Compound; Case; Functional; Remark; Result
Rh on one top-plane Si site of the Si-terminated C49-TiSi2(021) surface; cell axes a < c < b, Rh moves off the lattice site on relaxation; RPBE on rescaled rev-vdW-DF2 geometries; "the same calculation in rev-vdW-DF2 missed its lab check on pure metals; the real surface would probably be partly covered by its own adatoms; not fully relaxed"; "substitution energy (Rh taken from solid Rh, Si returned to solid Si) 0.01 eV; segregation energy (from the like site 5.4 Å deep, negative if this site is favored) -0.55 eV"
S_Si defect 2.3 Å beneath the Mo/Si-terminated tetragonal MoSi2(110) surface; -; BEEF-vdW on rescaled rev-vdW-DF2 geometries; the same calculation in rev-vdW-DF2 missed its lab check on pure metals; "substitution energy (S taken from gaseous H2S minus H2, Si returned to solid Si) 1.18 eV; segregation energy (from the like site 4.5 Å deep, negative if this site is favored) -0.22 eV"
W in place of one Ti atom 5.1 Å below the Si/Ti-terminated TiSi(210) surface; axes b < c < a; BEEF-vdW on rescaled rev-vdW-DF2 geometries; the same calculation in rev-vdW-DF2 missed its lab check on pure metals; substitution energy (W taken from solid W, Ti returned to solid Ti) 1.31 eV